Computed values

Crystal & Space group & System & Theory & Remark & Result \\
\hline
gaseous CuCl(OH) & - & name: chloro(hydroxo)copper & ωB97X-D3(BJ) & - & internuclear separation R(Cu–Cl) 2.064 Å; internuclear separation R(Cu–O) 1.745 Å; θ_Cl-Cu-O 178 degrees \\
CHNH* → HCN* + H* on Ru(10$\bar{1}$5) & - & - & harmonic transition-state theory on rev-vdW-DF2 & this method missed its lab check on barriers & log10 k$_{f}$(200 °C) in s⁻¹ 3.5; log10 k$_{f}$(300 °C) in s⁻¹ 5.3; log10 k$_{f}$(400 °C) in s⁻¹ 6.5; log10 of the reverse rate constant in s⁻¹ at 300 °C, per site at unit coverages 0.8 \\
zinc-blende-type AlN alloyed with Sc at a cation fraction of 16.7% & - & fully relaxed Al$_{40}$Sc$_{8}$N$_{48}$ supercell, one special quasi-random structure & LDA & not checked against measurements & energy above the wurtzite phase 89.4 meV per formula unit \\
Si(111):Cl (one Cl per top Si atom) after 7.8 nm⁻² of the Cl is displaced by F & - & reaction Cl(surface) + 1/2 F2(g) → F(surface) + 1/2 Cl2(g), periodic surface cell, 1.15 nm² in area & RPBE//r2SCAN+rVV10 & r2SCAN+rVV10 missed its lab check on metals & average reaction energy from zero to this coverage -2.06 eV \\
H$_{2}$O + Si(OH)$_{2}$(NHSiH$_{3}$)(CH$_{2}$SiH$_{3}$) reaction yielding SiH$_{3}$(NH$_{2}$) + Si(OH)$_{3}$(CH$_{2}$SiH$_{3}$) in water & - & purely implicit solvation in pure water, undissociated molecules at 1 M & LC-ωPBE-D3(BJ)/SMD//B3LYP-D4 & checked against only a few measurements & change in Gibbs energy on reaction at 25 °C -32.0 kJ/mol \\
clean TiN (100) facet & - & reaction phenol → C6H5O* + H* (by C-H scission, with the H going to the surface's N), 1.16 nm² of surface per supercell & optB88-vdW//r2SCAN+rVV10 & r2SCAN+rVV10 missed its lab check on barriers & ΔE‡ (from the adsorbed state) 1.39 eV; ΔE$_{TS}$ (vs. separated reactants) 0.32 eV \\
RhH(OAc)⁺ + OAc + 2e⁻ channel in electron ionization of gas-phase RhH(OAc)$_{2}$ & - & - & PBE0-D3(BJ)//ωB97X-D3(BJ) & not checked against measurements & thermodynamic threshold (T = 0 K) 11.82 eV \\
pristine W(110) & - & reaction MoOCl4 → MoOCl3* + Cl* at a full inhibitor layer of acetic acid (bound by AcOH → C2H3O2* + ½ H2; 7.4 per nm²), less one molecule per cell,, 1.48 nm² slab cell, gas phase at 10 Pa & transition-state theory on r2SCAN+rVV10 & not checked against measurements; a product has no bond to the surface, and might desorb; each molecule is taken to wait as the bound ion; the inhibitors move aside, over an unknown barrier; the top may be a constrained point on the way into the layer; with estimated vibrations & log10 of the rate constant of the reverse reaction in s⁻¹ at 400 °C 6.4 \\
OH-terminated α-Al$_{2}$O$_{3}$(0001) with 15.3 bridging OH nm⁻² & - & band of the bend of OH bonded to two Al (the 2nd highest in wavenumber of 4 such; 2 modes per cell) at the reacting site before the step O-H* + SiMe3Cl → O-SiMe3* + HCl, computational cell 1.4 nm² in area & r2SCAN+rVV10 & such values missed their lab check in r2SCAN+rVV10 & harmonic vibrational frequency of the band's lowest mode 910 1/cm; harmonic frequency ω of the band's highest-frequency mode 926 1/cm \\
overall reaction Ni(PF$_{3}$)$_{4}$ (g) + 2SiCl$_{4}$ (g) + 4H$_{2}$ (g) → NiSi$_{2}$ (s) + 4PF$_{3}$ (g) + 8HCl (g) & - & - & rev-vdW-DF2 & this method missed its lab check, putting depositions too far uphill & ZPE-uncorrected reaction energy (electronic energies only) 6.78 eV; reaction free energy at 200 °C with each gas at 1 bar 2.69 eV; reaction free energy at 300 °C with each gas at 1 bar 1.89 eV; reaction free energy at 400 °C with each gas at 1 bar 1.10 eV \\
low-density amorphous InGaZnO$_{4}$ (4.75 g/cm³) & - & metal atom (of those within 4 Å) whose 1s level changes most at an O vacancy (charge +2) & HSE06 ΔSCF on r2SCAN geometries & not checked against measurements; a learned potential made the glass; some sites include a lasting rearrangement of the glass & site-to-site variation (1σ) in the Ga 2p core-level shift across the 8 sites where the atom in question is Ga 0.57 eV; site-to-site variation (1σ) in the Zn 2p core-level shift across the 10 sites where the atom in question is Zn 0.55 eV \\
Cu solute at the fcc Ir Σ3 (112)[1$\bar{1}$0] STGB & - & occupying Ir lattice sites, 5.52 solutes per nm² & r2SCAN + Landauer transport & this method missed its lab check on pure metals' clean boundaries; may not be converged & excess specific resistance relative to the clean boundary 0.252 fΩ m²; specific resistance (resistance × area) 0.826 fΩ m²; ⟨R⟩, average electron reflection probability 62.3 %; ballistic Landauer conductance per unit area 0.7536 ×10¹⁵ S/m² \\
zinc oxide & - & O-site N (N$_{O}$), charge +1, spin 1, about C1 symmetry, nucleus: Zn with 3 O at 1.93 to 1.96 Å and 1 N at 2.01 Å, 2.01 Å from the atom with the most spin, mean of 2 alike & PBEsol on HSE06 geometries & this charge is never the stable one & integrated spin magnetization in the atom's Voronoi volume 0.047 electrons \\
hybrid organosilica glass (SiCOH) with CH$_{2}$ substituted for one in four bridging oxygens (simulation cell Si$_{32}$C$_{16}$O$_{48}$H$_{32}$) & - & reaction Si-C + NH3 → Si-NH2 + H-C of one molecule with one Si-C bond, reactant complex at a single typical site: bond length 1.87 Å, Si under attack with 2 O and 2 C neighbors, departing C with 2 H and 2 Si neighbors at 109°, 110° and 111° to the bond & r2SCAN+rVV10 & the glass is a bond-switching model & Bader effective charge of the Si being attacked 3.04 e; atoms-in-molecules (AIM) net charge of the leaving carbon -1.44 e; net Bader charge on the reacting molecule's N -1.19 e; Bader charge of the transferred hydrogen 0.41 e \\
amorphous SiO$_{2}$ bearing 4.1 silicon-bound CH$_{3}$ groups per square nanometer & - & C atom (in C2H6Al; bonded to 3 H and Al; one of 2 alike) of reacted AlMe3 (split into C2H6Al (on O) and CH3 (on Si)), θ = 0.69 nm⁻² & r2SCAN on r2SCAN+rVV10 geometries & one small patch, and a learned potential made the glass; other products may be lower & Bader effective charge of carbon in the ground state -0.65 e; net Bader charge of the core-ionized carbon atom, core-hole charge included -1.37 e; Bader electrons gained by the adsorbate upon core-hole creation (overestimates the charge transfer) 0.10; range (max − min) of C 1s shifts over like atoms in the initial-state approximation 0.16 eV \\
wurtzite AlN with Zr on 6.25% of the cation sites and compensating vacancies on 2.08% of the cation sites & - & (0001) film at -2% biaxial strain, one quasi-random Al44Zr3N48 cell & HSE06 on r2SCAN+rVV10 geometries & this method missed its lab check & calculated VBM–CBM gap (counting any defect levels) 3.69 eV \\
gas-phase ligand exchange TiCpCl3 + Si2H6 → TiHCpCl2 + SiH3SiH2Cl & - & - & transition-state theory with Eckart tunneling on PW6B95-D3(BJ)//ωB97X-D3(BJ) & not checked against measurements & log10(k$_{∞}$/cm³ molecule⁻¹ s⁻¹) at 100 °C -29.7; log10(k$_{∞}$/cm³ molecule⁻¹ s⁻¹) at 200 °C -26.7; log10(k$_{∞}$/cm³ molecule⁻¹ s⁻¹) at 300 °C -24.8; log10(k$_{∞}$/cm³ molecule⁻¹ s⁻¹) at 400 °C -23.4 \\
the gas-phase dissociative ionization e⁻ + CH2FCHF2 → CH2FCHF⁺ + F + 2 e⁻ & - & parent molecule: 1,1,2-trifluoroethane & PBE0-D3(BJ)//ωB97X-D3(BJ) & - & thermodynamic threshold (T = 0 K) 13.42 eV \\
gas-phase dissociative electron attachment e⁻ + Si(nPr)(OMe)2 → Si(nPr)(OMe) + OCH3⁻ & - & - & CCSD(T)//ωB97X-D3(BJ) & not checked against measurements & thermodynamic threshold (T = 0 K) 1.84 eV \\
rutile TiO2 & - & (111) film at +2% biaxial strain, space group C2/c, the ideal rutile cell's axes a ≤ b, single domain at 0 K and fixed strain & LDA & the same calculation in r2SCAN+rVV10 missed its lab check; functionals give different space groups; undoped rutile TiO2 comes out much too soft & out-of-plane dielectric constant between fields of ±1 MV/cm 251; P(1 MV/cm) − P(0) along the film normal 22.09 μC/cm²; energy stored per unit volume at a through-thickness field of 1 MV/cm 10.56 J/cm³ \\
θ-copper dialuminide & #140 & Cu-site Sn (Sn$_{Cu}$) & PBEsol & not checked against measurements & ΔE$_{f}$ at a hydrostatic volume change ΔV/V$_{0}$ = -1.5% 200 meV; ΔE$_{f}$ at a hydrostatic volume change ΔV/V$_{0}$ = +1.5% -193 meV; E$_{f}$(ε) − E$_{f}$(0) for biaxial strain ε = -2% in the (001) plane 305 meV; E$_{f}$(ε) − E$_{f}$(0) for biaxial strain ε = +2% in the (001) plane -211 meV; ΔE^f (σ ∥ [100], ε = -1%) 44 meV; ΔE^f (σ ∥ [100], ε = +1%) -31 meV \\
platinum silicide & #62 & randomly distributed O interstitials, 6.0 defects per 100 lattice sites, static lattice, directionally averaged & LDA + Kubo-Greenwood on PBEsol geometries & not checked against measurements; the perfect host distorts too; part may come from the host's own distortion; many defects may have changed form on relaxing & residual resistivity ρ$_{0}$ 171 μΩ·cm; residual resistivity per unit defect concentration 28 μΩ cm per % of sites \\
O atom loss from gaseous ClNO to form NCl & - & - & ωB97M-V//ωB97X-D3(BJ) & not checked against measurements & ΔE$_{diss}$(0 K) 5.27 eV \\
Au_4 cluster adsorbed on Co(0001) & - & lowest-energy structure found, unreacted with the surface & r2SCAN+rVV10 & this method missed its lab check; a larger cell may hold a lower, longer shape & E$_{b}$ = [n E$_{adatom}$/slab − E$_{cluster}$/slab − (n − 1) E$_{slab}$]/n 0.11 eV; detachment energy of one atom to an isolated adatom 0.08 eV; energy per atom relative to the bulk metal 0.10 eV; per-atom atomisation energy of the adsorbed cluster into gas-phase atoms, leaving the clean slab 3.72 eV; ΔE of fission into supported clusters of size 2 and 2 0.26 eV \\
polar orthorhombic (Pca21) HfO2 with La on 6.25% of the cation sites and Ta on 6.25% of the cation sites & - & stress-free, one quasi-random Hf28La2Ta2O64 cell & HSE06 on r2SCAN+rVV10 geometries & not checked against measurements & calculated VBM–CBM gap (counting any defect levels) 5.31 eV \\
amorphous In-Ga oxide (In:Ga = 3:1) & - & In atom (neighbours O at 2.17, 2.17, 2.23, 2.24, 2.27 and 2.62 Å; H at 2.00 Å; nearest metal In at 3.29 Å; 2.0 Å from the defect) at an O vacancy holding one H (charge +1; as H on metal; the missing O was bonded to 3 In; nearest metals In at 2.0 Å, In at 2.1 Å, In at 2.2 Å, In at 3.7 Å and In at 3.7 Å) & LAK ΔSCF on r2SCAN geometries & not checked against measurements; a learned potential made the glass; without the cell's charged background, about 0.2 eV higher per unit of positive charge & XPS chemical shift ΔE$_{b}$ of the In 3d level relative to its mean in the defect-free film 0.33 eV \\
aqueous [InCl3(H2O)3] & - & distorted octahedral, singlet & ωB97M-V/SMD//B3LYP-D4 with no outer waters & - & partial charge on In from IAO population analysis 1.23 e; average IAO charge per Cl ligand -0.56 e; ⟨q$_{IAO}$⟩ of the H₂O ligands 0.15 e; most positive H atomic charge (IAO) 0.436 e \\
the reaction AlCpI* → Al(Cp)* + I* on Al-terminated γ-TiAl(110) & - & - & RPBE//rev-vdW-DF2 & - & intrinsic activation energy of the surface step, from the adsorbed reactant 0.08 eV \\
adsorbate-free AlN(10$\bar{1}$0) & - & reaction NH3(g) → NH2* + H* (dissociative adsorption; NH2 goes to the Al atom and H to the N atom) at two bonded surface atoms (bare Al and bare N), slab model with a 1.23 nm² lateral cell & ωB97M-V//r2SCAN+rVV10 & not checked against measurements & E$_{ads}$ before reaction (negative = bound) -1.89 eV; reaction energy with the separated reactants as the zero of energy, to the product -2.53 eV \\
gaseous HfCl4(NMe3) & - & name: tetrachloro(trimethylamine)hafnium & ωB97X-D3(BJ) & - & zero-point energy 3.530 eV \\
gas-phase dissociative electron attachment e⁻ + SnCl2(NCMe) → SnCl(NCMe)⁻ (as loosely held pieces) + Cl & - & NCMe: acetonitrile & r2SCAN-D4//ωB97X-D3(BJ) & not checked against measurements & thermodynamic threshold (T = 0 K) 2.66 eV \\
SiO2 on the polar faces of 4H-SiC & - & O atom (bonded to 1 C at 1.45 Å and 1 Si at 1.68 Å with an angle of 120°; 4.1 Å from the defect's centre; 0.5 Å into the amorphous SiO2 from the interface at the C face (000-1) of 4H-SiC) at an O vacancy (charge -1; spin moment 1 μB; 1.7 Å into the amorphous SiO2 from the interface at the C face (000-1) of 4H-SiC) in a stack & r2SCAN ΔSCF on HSE06 geometries & atoms' shifts narrowly missed their lab check; one small model of the interface; the mean of any spin-split line & O 1s BE shift (reference: mean peak position inside the amorphous SiO$_{2}$, defect absent) -0.88 eV \\